## C7H5BrTe2 in P21
rVV10 results
volume per atom: 15 Å³ per atom

## AgGaTe2 in Amm2, -1.6% uniaxial strain along [010]
r²SCAN results
unit-cell parameter a: 8.958 angstrom
lattice constant b: 8.692 angstrom
lattice constant c: 12.75 angstrom
D_calc: 5.792 g/cm³
⟨d_NN⟩: 2.659 angstrom
min. Ga–1NN distance: 2.609 angstrom
measured: unstrained AgGaTe2 (chalcopyrite, I-42d): density 6.08 g/cm³ (298 K)